Crystal, Symmetry, Theory, dNN(Si–O) [Å], dNN(Mg–O) [Å], dNN(Fe–O) [Å]
Mg₃FeSi₂O₈, P2₁/c, r2SCAN+U, 1.62, 2.04, 2.11